DFT results

According to DFT (r2SCAN), PtNi2Ga in I-4m2, no. 119 (at 5 GPa) has an average volume per atom of 12.2 A^3/atom. At the DFT (r2SCAN) level, GdO2 in Fm-3m shows an average volume per atom of 13.5 A^3/atom.